First-principles data

tetragonal Ca1 In2 La4 N2 Sr1 in I4/mmm, no. 139 by LDA (VWN) → electronic density of states near the Fermi level (within about 0.4 eV) 0.606 states/eV per atom